First-principles data

Sc3Sb2Te (space group C2/m) / r²SCAN / lattice parameter a 7.202 Å / cell parameter along the b axis 12.49 Å / lattice parameter c 4.162 Å / ρ 5.500 g/cc / average nearest-neighbor distance ⟨dNN⟩ 2.911 Å / β (conventional cell) 125.3 deg
Ti3HfMg2O10 (space group Cm), vanadium-for-Ti substitution (site 3 of 3), doped with 11.1% vanadium / HSE / lattice parameter a 9.831 Å / cell parameter along the b axis 3.791 Å / lattice parameter c 10.09 Å / average nearest-neighbor distance at the 6-coordinate dopant site 1.956 Å / volume change per atom -0.245 %
MgLiCsS2 (space group I-4m2), (100) surface, d_slab = 4.2 Å / r²SCAN / ionisation energy 4.74 eV
PbAgLa, film with its surfaces parallel to the (11-20) planes, roughly 7 angstroms thick / r²SCAN / density of states N(E) averaged over approximately EF ± 0.2 eV 0.458 states/eV per atom
Ga3In5TeSe7 (space group Pm), neutral Se-site vacancy (site 3 of 7), relative to the pure elements, supercell of 32 atoms / r²SCAN+D3(BJ) / energy of formation 2.62 eV
clinopyroxene MgGeO3, Au-for-Mg substitution (site 2 of 2), doped with 25% gold / GGA-PBEsol / total spin magnetic moment of the cell 1 μB / largest atomic spin magnetic moment 0.450 μB
NbZr3C4 (space group Cmmm) / LDA / density of states N(E) averaged over approximately EF ± 0.4 eV 0.262 states/eV per atom
RhIr4 (space group I4/m), (110) surface, d_slab = 8.5 Å / r²SCAN+SOC / calculated energy gap 0.00 eV
B20 CoSi (space group P213), Bi substituting for Co, 1 in 16 / PBEsol+DMFT / largest screened d-shell local moment in the paramagnetic phase 0.095 μB / largest unscreened (instantaneous) d-shell local moment 1.339 μB
Bi3ScO6 (space group P21/c), Hf-for-Bi substitution (6-fold site), site fraction 1/12 / r²SCAN0 / calculated widest DOS gap near the Fermi level EF 2.543 eV / calculated energy separation between the highest filled and lowest empty states 2.543 eV / total spin magnetic moment of the cell 1 μB / largest atomic spin magnetic moment 0.239 μB
Nb2RhCo (space group P4/mmm), neutral Nb vacancy, 32-atom cell / r²SCAN / mean outward relaxation of the nearest neighbours around the defect -0.117 Å / maximum host-atom displacement 0.364 Å
AlNb5 (space group Cmmm) / BEEF-vdW (remark: doubtful: it includes the strain energy of another functional's geometry) / E_f -0.11 eV/atom
CuMgSTe (space group Cc) / TM / density of states N(E) averaged over approximately EF ± 0.4 eV 0.274 states/eV per atom
MoPd3Se8 (space group R-3) / r²SCAN (remark: doubtful: a missing or small moment may come from starting with too little spin, or none) / density of states N(E) averaged over approximately EF ± 0.4 eV 0.583 states/eV per atom / mixing enthalpy with respect to Pa-3 PdSe2 and Pa-3 MoSe2 -11.36 meV atom⁻¹
SrRhO6At (space group P312), neutral At interstitial, 27-atom cell, from the pure elements / GGA-PBEsol / energy of formation 3.49 eV
M'-LuTaO4 (space group P2/c), Sr substituting for Lu, 1 in 4 / WC / total spin magnetic moment of the cell 0.933 μB / largest atomic spin magnetic moment 0.086 μB
Ta2Zr3C5 (space group C2/m), (100) surface, d_slab = 14.0 Å / AM05 / vacuum work function 4.17 eV
SnAuPt6 (space group P4/mmm), neutral Au antisite on the Sn site, relative to the pure elements, supercell of 32 atoms / HSE (remark: doubtful: it includes the strain energy of another functional's geometry) / energy of formation 2.10 eV
Ga3In2As3Sb2 (space group Cm), neutral In antisite on the Ga site (next to 3 As and 1 Sb), relative to the pure elements, supercell of 30 atoms / r²SCAN / energy of formation 0.04 eV
Y4SiSe3 (space group I4/mmm), (100) surface, d_slab = 8.6 Å / HSE (remark: doubtful: it includes the strain energy of another functional's geometry) / γ_surf 0.61 J/m^2
Fr5HF4 (space group I4/m), (001) surface, d_slab = 9.2 Å / HISS / calculated lowest direct bandgap 3.600 eV
Ga9ZrSc2 (space group P4/mmm), neutral Zr antisite on the Sc site, periodic cell with 24 atoms / GGA-PBEsol (remark: doubtful) / density of states N(E) averaged over approximately EF ± 0.4 eV 0.386 states/eV per atom
cubic ZnS, As-for-Zn substitution, site fraction 1/27 / r²SCAN / lattice parameter a 5.413 Å / average nearest-neighbor distance at the 4-coordinate dopant site 2.553 Å / volume change per atom 1.317 %
Al2Ga2InYN6 (space group C2) / GGA-PBEsol / E_f -0.88 eV/atom
Cu2Ni7La3 (space group C2/m), (100) surface, d_slab = 4.1 Å / HSE (remark: doubtful: it includes the strain energy of another functional's geometry) / γ_surf 1.21 J/m^2
CaMgSb (space group I4/mmm), (100) surface, 6.6 Å film / MS-PBEl / vacuum work function 3.46 eV
ZnNi3C (space group Pm-3m), Ga-for-Zn substitution, site fraction 1/8 / LDA / density of states N(E) averaged over approximately EF ± 0.4 eV 0.679 states/eV per atom
Zr2Ge, film with its surfaces parallel to the (100) planes, around 10 angstroms thick, outermost zirconium swapped out for scandium / GGA-PBEsol / vacuum work function 3.38 eV
rock salt GaN (space group Fm-3m), Ru-for-Ga substitution, site fraction 1/16 / LDA / total spin magnetic moment of the cell 1.062 μB / largest atomic spin magnetic moment 0.740 μB
AgSn5Sb4 (space group I4/mmm), (100) surface, 6.0 Å film / GGA-PBEsol / density of states N(E) averaged over approximately EF ± 0.2 eV 0.375 states/eV per atom
PtIrTiMg (space group I-4m2), (100) surface, d_slab = 8.3 Å / rMS-RPBEl (remark: doubtful: it includes the strain energy of another functional's geometry) / γ_surf 2.05 J/m^2
Ga4NiTi5 (space group P4/mmm), (110) surface, d_slab = 7.8 Å / LDA (remark: doubtful) / density of states N(E) averaged over approximately EF ± 0.2 eV 1.101 states/eV per atom